Calculated properties

clean Ru(0001) compared with amorphous HfO2 with an OH density of 6.7 nm⁻², initial uptake of (cyclopentadienyl)tris(dimethylamido)hafnium after the inhibitor iodoethane (100 Pa; a layer with a one-molecule gap in each cell wherever it stays), at 10 Pa precursor by transition-state theory on rev-vdW-DF2//r2SCAN+rVV10 (no better than guessing on published processes) (remark: this method missed its lab check on sticking probabilities; first steps on ideal surfaces, not a film's selectivity; one patch of a glass that a learned potential made; this approach missed its lab check on selectivity; uptake on Ru(0001) may be too high) -> log10[uptake rate on Ru(0001) / uptake rate on HfO2] at 150 °C -0.2, log10[uptake rate on Ru(0001) / uptake rate on HfO2] at 250 °C -1.9, log10[uptake rate on Ru(0001) / uptake rate on HfO2] at 350 °C -3.0